First-principles data

When cubic spinel zinc indate is calculated with DFT-r2SCAN, the density is 6.708 g/cm^3, the mean distance to the closest neighbouring atom is 2.069 Å, the unit-cell edge length a is 8.925 Å and the average distance from In to its 6 nearest neighbors is 2.179 Å.

We ran DFT-PBEsol on Ti$_{3}$O in Cmmm, orthorhombic (remark: without LO-TO splitting) and found that its highest-frequency Γ mode without LO–TO splitting is 605 1/cm.

When Rb$_{2}$LuSbTe$_{4}$ in P2/m, monoclinic is calculated with optB88-vdW, the average volume per atom is 37.3 Å³/atom.

When BaMg$_{4}$O$_{5}$ in C2/m, monoclinic is calculated with DFT-HSE06, the calculated electronic band gap is 4.22 eV.

We ran DFT-r2SCAN on laurite (ruthenium(IV) sulfide) (under 6 GPa) (remark: without LO-TO splitting) and found that its highest-frequency Γ mode without LO–TO splitting is 449 1/cm.

We ran WC on Cu$_{3}$AsS$_{4}$ in P$\bar{4}$3m, cubic (-1% uniaxial strain parallel to [110]) and found that its electronic density of states near the Fermi level (within about 0.2 eV) is 0.339 states/eV per atom.

When ordered MgSb$_{1.5}$As$_{0.5}$ in C2, monoclinic is calculated with PET-OMat-S+D3(BJ) (machine-learned potential) (remark: doubtful: it relaxed to a cell whose proportions differ from the given one's by over 8%), the heat of formation is -0.14 eV per atom.

We ran AM05+SOC on B2 rhodium aluminide (under biaxial strain of -1% in the (111) plane) and found that its electronic density of states near the Fermi level (within about 0.2 eV) is 0.285 states/eV per atom and its mean Fermi velocity ⟨v$_{F}$⟩ is 5.495 10⁵ m/s.